Computed values

Formula	System	Method	Remark	Cl–Al bond length [Å]	Bond length between adsorbate Cl and surface Si [Å]	Height relative to the topmost heavy atom of the surface before adsorption [Å]
bare NiSi(010), in the setting Pnma, whose b is the shortest axis	Cl atom (bonded to Al, and to Si of the surface) of intact adsorbed AlMeCl2, coverage 0.89 per nm²	r2SCAN+rVV10	the thin slab distorts; the surface is metastable, as it has a lower form; at best metastable, as a reacted form is lower	2.33	2.29	2.0